DFT results

* GeO₄V [I4₁md]: PBEsol+DMFT max. long-lived d moment (PM state) 1.011 μB, maximum equal-time d-shell moment 1.548 μB
* S₅Se₃Sn₃V [Cm]: PBEsol+DMFT max. long-lived d moment (PM state) 1.147 μB, maximum equal-time d-shell moment 1.966 μB, quasiparticle mass renormalization 1.845
* Cr3Fe5 [Cmmm], -2% biaxial strain in the (001) plane: PBEsol+DMFT max. long-lived d moment (PM state) 0.567 μB, maximum equal-time d-shell moment 1.990 μB, quasiparticle mass renormalization 1.637
* Ge₂LaRu₂Sr [P4mm]: PBEsol+DMFT max. long-lived d moment (PM state) 0.063 μB, maximum equal-time d-shell moment 1.458 μB, quasiparticle mass renormalization 1.058
* Ag₃Se₄V [P4̄3m]: PBEsol+DMFT max. long-lived d moment (PM state) 0.049 μB, maximum equal-time d-shell moment 1.776 μB
* MnSnNi6 [P4/mmm]: PBEsol+DMFT max. long-lived d moment (PM state) 3.478 μB, maximum equal-time d-shell moment 3.652 μB
* CoPtSn [C2/m]: PBEsol+DMFT max. long-lived d moment (PM state) 0.829 μB, maximum equal-time d-shell moment 1.520 μB, quasiparticle mass renormalization 2.105
* CuLiO₄Sr₂ [P4/mmm]: PBEsol+DMFT max. long-lived d moment (PM state) 0.014 μB, maximum equal-time d-shell moment 0.804 μB
* MoRuIrO6 [P3m1], -3.6% biaxial strain in the (0001) plane: PBEsol+DMFT max. long-lived d moment (PM state) 1.658 μB, maximum equal-time d-shell moment 2.103 μB
* Ag₂Br₆Mo [R3̄], +1% uniaxial strain along [11-20]: PBEsol+DMFT max. long-lived d moment (PM state) 2.191 μB, maximum equal-time d-shell moment 2.619 μB
* Co₄N [Pm3̄m], +2% uniaxial strain along [001]: PBEsol+DMFT max. long-lived d moment (PM state) 1.711 μB, maximum equal-time d-shell moment 1.911 μB
* Co₂FeNiPd [P1̄], P-1 order with 60% unlike pairs: PBEsol+DMFT max. long-lived d moment (PM state) 2.279 μB, maximum equal-time d-shell moment 2.620 μB
* CoIr₃ [I4/mmm], +2% uniaxial strain along [001], other dimensions held: PBEsol+DMFT max. long-lived d moment (PM state) 0.518 μB, maximum equal-time d-shell moment 1.578 μB, quasiparticle mass renormalization 1.359
* CoNi₂Sn [F4̄3m]: PBEsol+DMFT max. long-lived d moment (PM state) 0.555 μB, maximum equal-time d-shell moment 1.452 μB, quasiparticle mass renormalization 1.868
* I₆NbZr [P3̄1m]: PBEsol+DMFT (remark: doubtful: the result may owe much to the strain of another method's geometry) max. long-lived d moment (PM state) 1.480 μB, maximum equal-time d-shell moment 2.060 μB, quasiparticle mass renormalization 2.554
* Ag₄Al₅Ni [P3m1], -2% biaxial strain in the (0001) plane: PBEsol+DMFT max. long-lived d moment (PM state) 0.053 μB, maximum equal-time d-shell moment 0.937 μB, quasiparticle mass renormalization 1.047